{"formula": "Nd-substituted wurtzite AlN (33.3% cation-site substitution)", "case": "fully relaxed Al32Nd16N48 supercell, one special quasi-random structure", "xc": "r²SCAN+rVV10", "remark": "this method missed its lab check", "thickness-extensional coupling factor squared, k_t² [%]": 6.2}
{"formula": "GaN", "sg": "No. 186", "case": "wurtzite-type, sheared along [0001] on (10-10) with the remaining stresses relaxed to zero", "xc": "HSE06 on r²SCAN geometries", "remark": "the same calculation in r2SCAN missed its lab check; in r2SCAN an instability sets in before the peak", "ideal shear strength τ_max (estimated at the strain where the r2SCAN stress peaks) [GPa]": 29.6}
{"formula": "an O vacancy with added S near the interface of amorphous SiO2 on amorphous InGaZnO4 (model 2)", "case": "0.4 Å into the amorphous SiO2 from interface 1", "xc": "DFT-HSE06", "remark": "one site in one model", "total spin magnetic moment (q = +1) [Bohr magnetons]": 1, "d(S–Si), shortest bond of the S atom, q = +1 [Å]": 2.174, "intrinsic atomic orbital charge, S atom, q = +1 [e]": -0.06, "largest Hirshfeld atomic magnetic moment, on S, in charge state +1 [Bohr magnetons]": 0.76}
{"formula": "isolated neutral Ca–V atom pair", "case": "lowest-lying state found, central collision (b = 0), energy in the centre-of-mass frame", "xc": "scalar-relativistic r²SCAN", "remark": "not checked against measurements", "apsis of the collision at 1000 eV [Å]": 0.4851, "apsis of the collision at 3000 eV [Å]": 0.3241}
{"formula": "bare Ru(0001)", "case": "inhibitor layer of isopropanol (bound by iPrOH → C3H7O* + ½ H2), 1.57 nm² cell", "xc": "rev-vdW-DF2//r²SCAN+rVV10", "remark": "r2SCAN+rVV10 missed its lab check on layers' densities and losses", "saturation coverage, until sites run out or further molecules gain over 0.8 eV less than the first [molecules per nm²]": 3.8}
{"formula": "gas-phase electron-impact dissociative ionization e + MoSF → MoF⁺ + S + 2e", "xc": "r²SCAN-D4//ωB97X-D3(BJ)", "remark": "not checked against measurements", "thermochemical threshold at 0 K [eV]": 12.93}
{"formula": "gas-phase reaction Y(OtBu)3 → Y(OH)(OtBu)2 + Me2C=CH2", "xc": "ωB97M-V//PBE0-D3(BJ)", "remark": "not checked against measurements", "ΔH(298 K) of reaction [kJ mol⁻¹]": 65.1, "ΔrG (298 K, 1 bar) [kJ mol⁻¹]": 12, "ΔrG (500 K, 1 bar) [kJ mol⁻¹]": -28, "ΔrG (700 K, 1 bar) [kJ mol⁻¹]": -67}
{"formula": "amorphous In-Ga-Zn oxide (In:Ga:Zn = 1:1:4)", "case": "hydroxyl's O at an O vacancy holding two H (charge +2)", "xc": "DFT-r2SCAN", "remark": "such values missed their lab check; a learned potential made the glass", "site-averaged magnitude of C_Q for ¹⁷O (4 sites) [MHz]": 5.62, "unsigned ¹⁷O QCC (C_Q), min. over 4 sites [MHz]": 5.43, "greatest magnitude of C_Q = e²qQ/h for ¹⁷O among 4 sites [MHz]": 5.85, "1σ spread in the magnitude of C_Q(¹⁷O) across 4 sites [MHz]": 0.19}
{"formula": "CH3CH(CH3)NC(CH3)NC(CH3)CH3 on Co/Si-terminated CoSi(100)", "xc": "detailed balance with unit sticking on rev-vdW-DF2", "remark": "this method missed its lab check on binding energies", "base-10 logarithm of the desorption rate constant in s⁻¹ at 200 °C": -7.2, "base-10 logarithm of the desorption rate constant in s⁻¹ at 300 °C": -2.3, "base-10 logarithm of the desorption rate constant in s⁻¹ at 400 °C": 1.2}
{"formula": "the aqueous oxidation of the Ge-H bond of Ge(GeH3)2F-H (a cluster model of germanium) by H2O2", "case": "3 further explicit waters, etchant at 1 mol/L, multistep oxidation", "xc": "r²SCAN-D4/SMD//B3LYP-D4", "remark": "this method missed its lab check; in ωB97M-V/SMD it lies below a neighboring minimum, so is no barrier from that side", "relative Gibbs free energy of TS1 (Ge-O bond forming and 2 H transfers, 25 °C, separated reactants set to zero) [kJ mol⁻¹]": 47.2}
{"formula": "(101)-oriented α-cristobalite SiO2 with a single-silanol surface concentration of 4.9 × 10¹⁴ cm⁻²", "case": "C atom (in C3H11HfO6Ti; bonded to 3 H and O; one of 3 alike) of the adsorbed product of the step Hf-O-H* + Ti(OMe)4 → Hf-O-Ti(OMe)3* + MeOH (earlier: HfCl4 binds at O-H and loses Cl as HCl, then H2O replaces the grafted group's Cl with OH, releasing HCl (three times)), adsorbed at an areal density of 0.61/nm²", "xc": "PBEsol ΔSCF on r²SCAN+rVV10 geometries", "remark": "not checked against measurements; the product may have lower forms", "core-level C 1s binding-energy shift (relative to C bonded to 3 H and O in gaseous Ti(OMe)4) [eV]": 0.59}
{"formula": "β-Si3N4(0001) bearing 6.0 NH2 groups and 6.0 NH groups per nm²", "case": "reaction N-H* + Hf(NEtMe)4 → N-Hf(NEtMe)3* + HNEtMe (first ligand exchange), lateral cell area of 1.50 nm²", "xc": "transition-state theory on rev-vdW-DF2//r²SCAN+rVV10", "remark": "r2SCAN+rVV10 missed its lab check on barriers", "base-10 logarithm of the rate constant (s⁻¹) at 100 °C, with the adsorbed state as the initial state": 0.1, "base-10 logarithm of the rate constant (s⁻¹) at 200 °C, with the adsorbed state as the initial state": 2.7, "base-10 logarithm of the rate constant (s⁻¹) at 300 °C, with the adsorbed state as the initial state": 4.3, "base-10 logarithm of the rate constant (s⁻¹) at 400 °C, with the adsorbed state as the initial state": 5.5}
{"formula": "Hf(OEt)4 adsorbed on bare W(110)", "case": "not dissociated, surface concentration 0.67E14 cm-2", "xc": "r²SCAN+rVV10", "q_ads (Bader, net) [e]": -0.48, "change in surface work function due to the adsorbate [eV]": -1.33}
{"formula": "3C-SiC", "sg": "No. 216", "case": "zinc at an interstitial site, defect charge +2, concentration 1e20 cm⁻³, carrier-phonon scattering not included", "xc": "HSE06 (partly with r²SCAN force constants) + T-matrix and Boltzmann transport", "remark": "the same calculation in r2SCAN missed its lab check on dopants that give free carriers; the defect's scattering is probably a little low; may not be converged in the phonon mesh", "lattice thermal conductivity at 300 K with a boundary scattering length of 20 nm [W m⁻¹ K⁻¹]": 28.3, "lattice thermal conductivity at 300 K with a boundary scattering length of 100 nm [W m⁻¹ K⁻¹]": 58.3, "lattice thermal conductivity at 300 K with a boundary scattering length of 1000 nm [W m⁻¹ K⁻¹]": 95.8}
{"formula": "Mn at the Σ11 [1-10] symmetric tilt grain boundary with (113) boundary plane in fcc Ir", "case": "substitutional (Ir replaced), solute loading 2.72 atoms per nm²", "xc": "LDA + Landauer transport", "remark": "the same calculation in r2SCAN missed its lab check on pure metals' clean boundaries; what a magnetic solute adds depends strongly on the functional; may not be converged", "RA_↑ [fΩ m²]": 0.624, "spin-down resistance-area product [fΩ m²]": 0.793}
{"formula": "oxygen vacancy in amorphous Ga–Zn–O (Ga:Zn = 1:1)", "case": "162-atom supercell, sample 7", "xc": "DD-PBE0 + transition-state theory with r²SCAN prefactors", "remark": "a learned potential made the glass; not checked against measurements", "log₁₀ Dq (cm² s⁻¹), q = +2, at 100 °C": -25.7, "log₁₀ Dq (cm² s⁻¹), q = +2, at 200 °C": -20.4, "log₁₀ Dq (cm² s⁻¹), q = +2, at 300 °C": -16.9, "log₁₀ Dq (cm² s⁻¹), q = +2, at 400 °C": -14.5}
{"formula": "paired Y_Hf and V_O at the 180° DW on (010) in o-HfO2 (Pca2_1)", "case": "with tetragonal displacements inverted across the wall and no slip of the polar layers, giving local Pbca order, defect associate of charge +1 occupying (0, 0, 0) and (-0.25, -0.25, 0.25) in reduced coordinates of the nonpolar parent, 3-fold oxygen site, 53 Å² of wall per associate, wall motion taking oxygen across the cation plane", "xc": "HSE06 on r²SCAN+rVV10 geometries", "remark": "not checked against measurements", "domain-wall propagation barrier in the absence of the defect, at equal wall area [eV]": 0.930}
{"formula": "nitrogen-on-oxygen substitutional defect in amorphous indium-gallium-zinc oxide (In:Ga:Zn molar ratio of 2:1:3)", "case": "site: O, original coordination: 2 Zn (1.94, 1.97 Å) + 2 In (2.12, 2.27 Å), Fermi level: CBM, reference states: ½N2 and ½O2", "xc": "HISS", "remark": "a learned potential made the glass; not checked against measurements, and a related check on crystals missed; one site in one model", "E^f (q = +1) [eV]": 6.25, "E^f (q = -1) [eV]": 3.89}
{"formula": "free-standing ZrO2 slab (parent phase: monoclinic P21/c, orientation: (-101), cation layers: 8)", "case": "surface excess of 1 O per 35 Å² on each side, as peroxo species", "xc": "HSE06 on r²SCAN+rVV10 geometries", "remark": "not checked against measurements", "γ_surf (mean of both faces, relative to the crystal and free O2 at 0 K) [J m⁻²]": 1.46, "total energy referenced to the bulk monoclinic (P21/c) crystal and isolated O2 molecules at T = 0 K [meV per cation]": 402.4, "ΔE_rxn for bare film + O2 → surface peroxide, per O added (negative if exothermic) [eV]": 0.201, "magnitude of the vacuum-level offset between the two faces [eV]": 1.23, "change in ionization potential relative to the bare film (from the bulk VBM, averaged over both surfaces) [eV]": 1.05}
{"formula": "gas-phase dissociative electron attachment e⁻ + GaMe(nPr) → GaMe + nPr⁻", "xc": "CCSD(T)//ωB97X-D3(BJ)", "remark": "not checked against measurements", "thermochemical threshold at 0 K [eV]": 1.24}
{"formula": "protonolysis reaction MoF6(g) + HI(g) → MoF5I(g) + HF(g)", "xc": "PBE0-D3(BJ)//ωB97X-D3(BJ)", "remark": "the same calculation in ωB97M-V missed its lab check on activation energies", "activation enthalpy at 298 K relative to the separated reactants on the singlet surface [kJ mol⁻¹]": 93.2}
{"formula": "XeF2 adsorbed on Si(100)-(2×1), with one F on each dimer atom", "case": "coverage 0.85 per nm², reacted: split into Xe (unbound) and 2 × F (on Si), 2 Xe-F bonds opened", "xc": "RPBE-D3//r²SCAN+rVV10", "remark": "not checked against measurements; other products may be lower", "adsorption energy with surface reaction, referenced to the gas-phase molecule (exothermic negative) [eV]": -6.40}
{"formula": "loss of F⁺ from gas-phase CrF4⁺ leaving neutral CrF3", "xc": "ωB97M-V//ωB97X-D3(BJ)", "remark": "not checked against measurements; unsure, as CCSD(T) disagrees", "energy of dissociation at 0 K [eV]": 8.91}
{"formula": "tetragonal (P42/nmc) Hf0.75Zr0.25O2 with Sr on 3.12% of the cation sites and compensating vacancies on 1.56% of the O sites", "case": "stress-free, one quasi-random Hf23Zr8SrO63 cell", "xc": "r²SCAN+rVV10", "remark": "not checked against measurements; the tetragonal cell is distorted, and is tetragonal only on average", "shortest lattice parameter of the pseudocubic cell [Å]": 5.093, "length of the middle pseudocubic axis [Å]": 5.101, "long-axis lattice parameter of the pseudocubic cell [Å]": 5.134}